Calculations on orthorhombic SnSi2O6 (space group C222, #21) (C222 ordering, 33% unlike pairs) with r²SCAN yield a ΔE relative to the C222 ordered structure (67% unlike pairs) of 21.15 meV atom⁻¹.